Relaxed structures from a DFT study of an ordered monolayer of the phosphonic acid C6H2F5O3P (R-PO(OH)2 → RPO3H* + ½ H2, R = pentafluorophenyl) on bare Pt(111)

They can include metastable forms, forms that only their symmetry keeps from distorting, and reference structures, such as a clean host or a free molecule. Many lattices were held, and may come from another functional. Learned potentials proposed many of the starting structures, and made any amorphous part.

A slab (12 C, 10 F, 2 H, 6 O, 2 P and 28 Pt atoms), relaxed in rev-vdW-DF2 with the first 14 atoms held:
60
Lattice="-9.7146 -2.4037 0 0 -4.8075 0 0 0 36" pbc="T T F"
Pt -6.939 -5.609 1
Pt -4.163 -5.609 1
Pt -8.327 -3.205 1
Pt -5.551 -3.205 1
Pt -2.776 -3.205 1
Pt 0 -3.205 1
Pt -1.388 -0.801 1
Pt -8.327 -6.41 3.266
Pt -6.939 -4.006 3.266
Pt -4.163 -4.006 3.266
Pt -1.388 -4.006 3.266
Pt -5.551 -1.603 3.266
Pt -2.776 -1.603 3.266
Pt 0 -1.603 3.266
Pt -8.618 -4.986 5.557
Pt -5.844 -5.001 5.567
Pt -3.104 -4.954 5.582
Pt -7.261 -2.565 5.564
Pt -4.462 -2.573 5.577
Pt -1.671 -2.605 5.573
Pt -0.328 -0.182 5.56
Pt -7.763 -6.077 7.921
Pt -9.141 -3.683 7.866
Pt -6.368 -3.658 7.854
Pt -3.57 -3.695 7.939
Pt -0.833 -3.663 7.928
Pt -4.995 -1.262 7.922
Pt -2.194 -1.271 7.867
O -0.739 -3.84 10.076
O -3.506 -3.472 10.103
O -7.849 -5.909 10.158
O -5.03 -1.37 10.177
H -5.77 -4.693 10.51
H -7.966 -3.688 10.544
O -6.019 -3.708 10.513
O -8.915 -3.391 10.494
P -9.106 -6.613 10.666
P -4.71 -2.767 10.695
F -1.116 -2.152 12.257
C -9.239 -6.344 12.458
C -4.497 -2.665 12.494
F -2.995 -4.534 12.579
F -6.021 -5.63 12.669
F -7.671 -3.289 12.915
C -0.343 -2.95 13.019
C -3.7 -3.569 13.209
C -5.199 -1.726 13.259
C -8.504 -2.313 13.362
C -0.404 -2.744 14.397
C -3.612 -3.535 14.6
C -5.125 -1.672 14.646
C -8.568 -2.141 14.74
F -1.198 -1.775 14.906
C -9.378 -5.947 15.265
F -5.827 -5.55 15.332
F -2.837 -4.423 15.259
C -4.324 -2.584 15.325
F -7.857 -2.943 15.563
F -9.461 -5.761 16.59
F -4.238 -2.548 16.661

A slab (12 C, 10 F, 2 H, 6 O, 2 P and 28 Pt atoms), relaxed in rev-vdW-DF2 with the first 14 atoms held:
60
Lattice="-9.7146 -2.4037 0 0 -4.8075 0 0 0 36" pbc="T T F"
Pt -6.939 -5.609 1
Pt -4.163 -5.609 1
Pt -8.327 -3.205 1
Pt -5.551 -3.205 1
Pt -2.776 -3.205 1
Pt 0 -3.205 1
Pt -1.388 -0.801 1
Pt -8.327 -6.41 3.266
Pt -6.939 -4.006 3.266
Pt -4.163 -4.006 3.266
Pt -1.388 -4.006 3.266
Pt -5.551 -1.603 3.266
Pt -2.776 -1.603 3.266
Pt 0 -1.603 3.266
Pt -8.353 -4.339 5.561
Pt -5.516 -4.343 5.56
Pt -2.75 -4.329 5.627
Pt -0.012 -4.333 5.574
Pt -6.937 -1.939 5.555
Pt -4.17 -1.93 5.576
Pt -1.38 -1.922 5.611
Pt -6.94 -4.462 7.851
Pt -4.192 -4.409 7.95
Pt -8.313 -2.077 7.853
Pt -5.573 -2.03 7.91
Pt -2.778 -2.019 7.918
Pt -9.709 -4.469 7.956
Pt -1.422 -4.442 7.969
O -1.147 -4.464 10.137
O -9.492 -4.659 10.158
O -8.342 -2.154 10.155
O -5.774 -2.13 10.186
O -4.212 -4.207 10.285
H -7.374 -1.978 10.403
O -3.245 -1.878 10.457
H -3.439 -0.887 10.521
P -9.63 -6.104 10.608
P -4.52 -2.796 10.755
C -9.591 -6.182 12.422
F -8.083 -3.249 12.545
F -6.197 -5.712 12.553
C -4.687 -2.777 12.564
F -1.387 -1.937 12.558
F -3.153 -4.596 12.825
C -0.646 -2.882 13.174
C -8.867 -2.326 13.153
C -5.477 -1.833 13.232
C -3.968 -3.663 13.374
C -8.903 -2.38 14.544
C -0.699 -2.919 14.564
C -5.56 -1.781 14.621
C -4.036 -3.634 14.764
F -6.332 -5.659 15.226
F -8.179 -3.309 15.209
F -1.453 -2.026 15.244
C -9.681 -6.281 15.258
C -4.84 -2.687 15.395
F -3.328 -4.515 15.503
F -0.003 -3.922 16.596
F -4.919 -2.647 16.731

A slab (12 C, 10 F, 2 H, 6 O, 2 P and 28 Pt atoms), relaxed in rev-vdW-DF2 with the first 14 atoms held:
60
Lattice="-9.7146 -2.4037 0 0 -4.8075 0 0 0 36" pbc="T T F"
Pt -6.939 -5.609 1
Pt -4.163 -5.609 1
Pt -8.327 -3.205 1
Pt -5.551 -3.205 1
Pt -2.776 -3.205 1
Pt 0 -3.205 1
Pt -1.388 -0.801 1
Pt -8.327 -6.41 3.266
Pt -6.939 -4.006 3.266
Pt -4.163 -4.006 3.266
Pt -1.388 -4.006 3.266
Pt -5.551 -1.603 3.266
Pt -2.776 -1.603 3.266
Pt 0 -1.603 3.266
Pt -8.363 -4.407 5.534
Pt -5.518 -4.422 5.532
Pt -6.94 -2.015 5.53
Pt -0.025 -4.393 5.575
Pt -4.141 -2.006 5.571
Pt -1.41 -1.987 5.645
Pt -2.754 -4.39 5.65
Pt -6.945 -4.578 7.817
Pt -5.587 -2.201 7.842
Pt -8.31 -2.128 7.848
Pt -4.189 -4.597 7.926
Pt -9.701 -4.516 7.933
Pt -1.407 -4.539 8.007
Pt -2.765 -2.15 8
O -8.358 -6.746 10.234
O -4.629 -4.874 10.203
O -1.178 -4.654 10.2
O -9.267 -4.297 10.212
O -5.526 -2.429 10.225
O -2.992 -2.103 10.191
H -8.596 -5.759 10.332
H -5.287 -3.417 10.325
P -9.593 -2.878 10.67
P -4.297 -1.485 10.662
C -9.497 -2.841 12.485
C -4.389 -1.524 12.476
F -7.976 -5.778 12.623
F -2.91 -4.473 12.585
F -5.907 -3.397 12.617
F -1.262 -2.297 12.599
C -8.718 -6.744 13.22
C -3.668 -5.393 13.221
C -5.165 -2.43 13.213
C -0.5 -1.378 13.233
C -8.663 -6.769 14.612
C -3.697 -5.353 14.611
C -5.215 -2.405 14.605
C -0.465 -1.419 14.623
F -7.909 -5.866 15.277
F -2.979 -4.432 15.289
F -5.967 -3.308 15.273
C -9.395 -2.908 15.321
F -1.181 -2.34 15.304
C -4.478 -1.461 15.312
F -4.516 -1.432 16.65
F -9.35 -2.938 16.659

A slab (12 C, 10 F, 2 H, 6 O, 2 P and 28 Pt atoms), relaxed in rev-vdW-DF2 with the first 14 atoms held:
60
Lattice="-9.7146 -2.4037 0 0 -4.8075 0 0 0 36" pbc="T T F"
Pt -6.939 -5.609 1
Pt -4.163 -5.609 1
Pt -8.327 -3.205 1
Pt -5.551 -3.205 1
Pt -2.776 -3.205 1
Pt 0 -3.205 1
Pt -1.388 -0.801 1
Pt -8.327 -6.41 3.266
Pt -6.939 -4.006 3.266
Pt -4.163 -4.006 3.266
Pt -1.388 -4.006 3.266
Pt -5.551 -1.603 3.266
Pt -2.776 -1.603 3.266
Pt 0 -1.603 3.266
Pt -8.34 -4.821 5.542
Pt -5.552 -4.806 5.548
Pt -2.783 -4.82 5.51
Pt -1.388 -2.421 5.513
Pt -9.704 -2.407 5.564
Pt -6.95 -2.441 5.568
Pt -4.191 -2.387 5.572
Pt -6.964 -5.644 7.794
Pt -2.788 -3.242 7.791
Pt -1.434 -0.85 7.796
Pt -4.158 -5.653 7.878
Pt -8.349 -3.256 7.888
Pt -0.05 -3.273 7.87
Pt -5.573 -3.23 7.894
O -3.932 -5.292 9.989
O -8.313 -3.509 10.024
O -5.553 -3.268 10.079
O -0.173 -3.19 10.096
H -0.825 -4.704 10.517
H -6.114 -1.762 10.626
O -1.072 -0.873 10.567
P -5.111 -4.614 10.68
P -9.507 -4.218 10.65
O -6.342 -5.597 10.794
F -3.077 -2.608 11.447
C -9.163 -4.441 12.427
C -4.607 -4.177 12.367
C -3.678 -3.14 12.525
F -7.691 -2.567 12.47
F -0.906 -3.929 12.654
C -8.329 -3.56 13.125
C -0.07 -3.017 13.207
F -5.994 -5.758 13.512
C -5.125 -4.724 13.545
C -3.34 -2.627 13.773
F -2.472 -1.593 13.878
C -8.135 -3.634 14.502
C -9.616 -5.516 14.585
C -4.774 -4.254 14.809
C -3.885 -3.188 14.925
F -7.346 -2.741 15.137
C -8.783 -4.619 15.243
F -0.568 -4.056 15.286
F -5.3 -4.823 15.911
F -3.548 -2.708 16.131
F -8.613 -4.693 16.569

A slab (12 C, 10 F, 2 H, 6 O, 2 P and 32 Pt atoms), relaxed in rev-vdW-DF2 with the first 16 atoms held:
64
Lattice="-6.939 -2.4037 0 1.3878 -7.2112 0 0 0 36" pbc="T T F"
Pt -5.551 -8.012 1
Pt -2.776 -8.012 1
Pt -4.163 -5.609 1
Pt -1.388 -5.609 1
Pt -5.551 -3.205 1
Pt -2.776 -3.205 1
Pt 0 -3.205 1
Pt -1.388 -0.801 1
Pt -4.163 -8.814 3.266
Pt -5.551 -6.41 3.266
Pt -2.776 -6.41 3.266
Pt 0 -6.41 3.266
Pt -4.163 -4.006 3.266
Pt -1.388 -4.006 3.266
Pt -2.776 -1.602 3.266
Pt 0 -1.603 3.266
Pt -4.17 -7.063 5.524
Pt -1.393 -2.255 5.524
Pt -5.554 -9.475 5.573
Pt -1.357 -7.066 5.581
Pt -5.516 -4.662 5.583
Pt -2.774 -4.666 5.567
Pt -0.027 -4.655 5.55
Pt -4.196 -2.251 5.554
Pt -5.554 -7.562 7.836
Pt -2.797 -7.571 7.839
Pt -2.783 -2.753 7.834
Pt -0.019 -2.759 7.837
Pt -0.067 -7.579 7.917
Pt -4.22 -5.173 7.911
Pt -1.383 -5.117 7.913
Pt -5.551 -2.725 7.922
O -3.998 -5.481 10.011
O -1.303 -0.666 10.039
O -1.44 -5.002 10.145
O -5.661 -2.701 10.159
H 0.127 -5.298 10.595
O -5.846 -7.999 10.664
P 1.27 -7.168 10.696
P -2.849 -4.755 10.708
H -4.087 -2.947 10.651
O -3.115 -3.199 10.781
F -3.029 -7.618 11.591
F -6.106 -4.972 11.905
C -2.831 -5.38 12.406
C -0.144 -0.456 12.438
C -2.953 -6.76 12.628
C -6.569 -4.104 12.829
F 0.168 -5.656 13.18
F -2.464 -3.24 13.427
C 0.723 -6.86 13.457
C -2.68 -4.571 13.539
C -2.984 -7.299 13.91
F -3.135 -8.629 14.094
C -6.519 -4.499 14.163
F -5.999 -5.696 14.508
C 0.743 -7.241 14.796
C -2.699 -5.09 14.831
C -2.863 -6.461 15.019
C -0.092 -1.258 15.153
F 0.239 -6.426 15.745
F -2.54 -4.278 15.894
F -2.888 -6.98 16.256
F -0.06 -1.637 16.438

A slab (12 C, 10 F, 2 H, 6 O, 2 P and 32 Pt atoms), relaxed in rev-vdW-DF2 with the first 16 atoms held:
64
Lattice="-11.1024 0 0 0 -4.8075 0 0 0 36" pbc="T T F"
Pt -8.327 -3.205 1
Pt -5.551 -3.205 1
Pt -2.776 -3.205 1
Pt 0 -3.205 1
Pt -9.715 -0.801 1
Pt -6.939 -0.801 1
Pt -4.163 -0.801 1
Pt -1.388 -0.801 1
Pt -9.715 -4.006 3.266
Pt -6.939 -4.006 3.266
Pt -4.163 -4.006 3.266
Pt -1.388 -4.006 3.266
Pt -8.327 -1.603 3.266
Pt -5.551 -1.603 3.266
Pt -2.776 -1.603 3.266
Pt 0 -1.603 3.266
Pt -6.57 -2.62 5.545
Pt -9.341 -2.635 5.63
Pt -3.794 -2.627 5.594
Pt -1.019 -2.63 5.553
Pt -7.962 -0.251 5.568
Pt -10.728 -0.207 5.569
Pt -5.165 -0.186 5.586
Pt -2.412 -0.249 5.583
Pt -4.695 -3.763 7.943
Pt -10.189 -3.746 7.95
Pt -7.42 -3.741 7.888
Pt -1.864 -3.741 7.89
Pt -0.487 -1.35 7.886
Pt -6.041 -1.342 7.883
Pt -3.235 -1.339 7.943
Pt -8.781 -1.345 7.952
O -4.823 -3.511 10.093
O -8.684 -1.122 10.114
O -10.303 -3.886 10.2
O -3.219 -1.464 10.199
H -2.541 -4.779 10.569
O -2.308 -3.793 10.562
H -10.971 -2.391 10.572
O -0.101 -1.405 10.57
P -3.597 -2.854 10.711
P -9.917 -0.465 10.721
F -5.566 -4.475 12.495
C -3.899 -2.74 12.497
F -7.97 -2.078 12.535
C -9.63 -0.338 12.509
F -0.206 -3.451 12.749
F -2.223 -1.047 12.761
C -4.831 -3.556 13.157
C -8.705 -1.15 13.184
C -10.369 -4.256 13.301
C -3.165 -1.858 13.302
C -5.027 -3.484 14.535
C -8.519 -1.066 14.563
C -10.19 -4.147 14.677
C -3.353 -1.762 14.677
F -5.915 -4.302 15.138
F -7.638 -1.882 15.179
C -4.293 -2.58 15.3
C -9.254 -0.151 15.314
F -10.916 -3.26 15.391
F -2.632 -0.882 15.405
F -4.487 -2.503 16.624
F -9.068 -0.06 16.638

A slab (12 C, 10 F, 2 H, 6 O, 2 P and 32 Pt atoms), relaxed in rev-vdW-DF2 with the first 16 atoms held:
64
Lattice="-2.7756 9.615 0 -5.5512 0 0 0 0 36" pbc="T T F"
Pt -5.551 1.603 1
Pt -2.776 1.603 1
Pt -4.163 4.006 1
Pt -1.388 4.006 1
Pt -5.551 6.41 1
Pt -2.776 6.41 1
Pt -6.939 8.814 1
Pt -4.163 8.814 1
Pt -4.163 0.801 3.266
Pt -1.388 0.801 3.266
Pt -5.551 3.205 3.266
Pt -2.776 3.205 3.266
Pt -6.939 5.609 3.266
Pt -4.163 5.609 3.266
Pt -5.551 8.012 3.266
Pt -2.776 8.012 3.266
Pt -5.916 4.586 5.542
Pt -3.154 9.395 5.547
Pt -4.52 2.143 5.571
Pt -1.768 2.212 5.582
Pt -3.157 4.583 5.604
Pt -7.304 6.983 5.552
Pt -4.525 6.986 5.642
Pt -5.914 9.38 5.603
Pt -0.931 1.035 7.893
Pt -3.754 1.073 7.931
Pt -5.056 3.473 7.874
Pt -6.448 5.864 7.88
Pt -7.871 8.272 7.888
Pt -2.252 3.432 7.953
Pt -3.675 5.885 7.966
Pt -5.101 8.26 7.995
O -3.927 1.002 10.047
O -3.445 5.806 10.112
O -2.083 3.584 10.193
O -5.368 8.374 10.281
O -6.419 5.742 10.519
H -6.286 6.726 10.625
H -1.615 1.976 10.722
P -2.281 5.018 10.697
P -2.857 0.182 10.774
O -1.489 0.984 10.84
F -2.444 8.23 11.648
F -4.567 3.606 11.954
C -3.521 0.083 12.46
C -2.629 4.907 12.468
C -7.464 8.952 12.663
C -3.78 4.213 12.87
F -6.289 6.194 13.196
F -1.925 1.567 13.474
C -1.869 5.498 13.48
C -3.039 0.797 13.562
C -8.119 8.909 13.887
F -3.699 8.182 14.04
C -4.157 4.119 14.205
F -5.278 3.448 14.554
C -3.674 0.767 14.802
C -2.228 5.42 14.823
C -4.836 0.016 14.966
C -3.38 4.728 15.19
F -3.179 1.476 15.837
F -7.023 6.02 15.764
F -8.245 9.607 16.148
F -3.742 4.65 16.478

A slab (6 C, 5 F, 1 H, 3 O, 1 P and 20 Pt atoms), relaxed in rev-vdW-DF2 with the first 10 atoms held:
36
Lattice="-6.939 2.4037 0 0 -4.8075 0 0 0 36" pbc="T T F"
Pt -2.776 -3.205 1
Pt 0 -3.205 1
Pt -4.163 -0.801 1
Pt -1.388 -0.801 1
Pt -5.551 1.603 1
Pt -1.388 -4.006 3.266
Pt -5.551 -1.603 3.266
Pt -2.776 -1.603 3.266
Pt 0 -1.603 3.266
Pt -4.163 0.801 3.266
Pt -4.153 -2.42 5.533
Pt -5.555 -0.016 5.508
Pt -0.011 -0.01 5.536
Pt -1.403 -2.394 5.6
Pt -2.764 0 5.559
Pt -6.894 -0.81 7.826
Pt -4.177 -0.818 7.803
Pt -5.544 1.586 7.809
Pt -2.784 -3.211 7.884
Pt -1.356 -0.815 7.915
O -2.948 -3.446 9.978
O -1.277 -0.639 10.15
P -1.771 -4.101 10.705
H -0.784 -2.142 10.675
O -0.545 -3.115 10.826
F -3.94 -1.178 11.414
C -2.407 0.381 12.367
C -3.446 -0.554 12.502
C -1.973 -3.789 13.537
F -1.017 -2.832 13.508
C -4 -0.877 13.736
F -4.978 -1.801 13.833
C -2.521 0.718 14.783
C -3.531 -0.238 14.885
F -2.09 -3.45 15.888
F -4.06 -0.536 16.081

A slab (6 C, 5 F, 1 H, 3 O, 1 P and 20 Pt atoms), relaxed in rev-vdW-DF2 with the first 10 atoms held:
36
Lattice="-6.939 2.4037 0 0 -4.8075 0 0 0 36" pbc="T T F"
Pt -2.776 -3.205 1
Pt 0 -3.205 1
Pt -4.163 -0.801 1
Pt -1.388 -0.801 1
Pt -5.551 1.603 1
Pt -1.388 -4.006 3.266
Pt -5.551 -1.603 3.266
Pt -2.776 -1.603 3.266
Pt 0 -1.603 3.266
Pt -4.163 0.801 3.266
Pt -1.405 -2.416 5.506
Pt -2.804 -0.013 5.531
Pt -0.007 -0.005 5.534
Pt -4.195 -2.396 5.56
Pt -5.555 0.018 5.604
Pt -2.807 -3.214 7.8
Pt -0.092 -3.208 7.825
Pt -1.444 -0.811 7.807
Pt -4.209 -0.799 7.886
Pt -5.636 1.597 7.914
O -4.007 -1.022 9.989
O -5.672 1.754 10.095
P -5.118 -1.761 10.734
H -6.129 0.178 10.777
O -6.31 -0.77 11.059
F -2.159 -1.73 11.795
C -4.423 -2.354 12.297
C -3.048 -2.37 12.577
F -6.598 1.744 12.951
C -5.267 1.77 13.184
C -2.539 -3.059 13.68
F -1.22 -3.063 13.935
C -4.781 1.072 14.284
C -3.407 1.058 14.525
F -5.613 0.402 15.105
F -2.92 0.378 15.577

A slab (6 C, 5 F, 1 H, 3 O, 1 P and 20 Pt atoms), relaxed in rev-vdW-DF2 with the first 10 atoms held:
36
Lattice="-6.939 2.4037 0 0 -4.8075 0 0 0 36" pbc="T T F"
Pt -2.776 -3.205 1
Pt 0 -3.205 1
Pt -4.163 -0.801 1
Pt -1.388 -0.801 1
Pt -5.551 1.603 1
Pt -1.388 -4.006 3.266
Pt -5.551 -1.603 3.266
Pt -2.776 -1.603 3.266
Pt 0 -1.603 3.266
Pt -4.163 0.801 3.266
Pt -4.174 -2.41 5.541
Pt -1.377 -2.397 5.527
Pt -2.772 -0.007 5.508
Pt -6.922 -2.372 5.595
Pt -5.557 0.021 5.56
Pt -2.777 -3.197 7.809
Pt -4.135 -0.782 7.811
Pt -1.418 -0.794 7.818
Pt -0.026 -3.209 7.887
Pt -5.534 1.622 7.906
O -0.144 -2.967 9.991
O -5.473 1.485 10.139
H -4.862 -1.808 10.629
O -4.627 -0.83 10.709
P -5.903 0.116 10.685
F -1.261 -3.673 12.292
C -6.432 0.36 12.403
F -4.673 -2.873 12.781
C -0.59 -2.716 12.966
C -5.77 1.279 13.228
C -1.028 -2.449 14.263
C -6.196 1.569 14.52
F -2.076 -3.124 14.778
C -0.368 -1.499 15.04
F -5.545 -2.326 15.269
F -0.785 -1.237 16.287
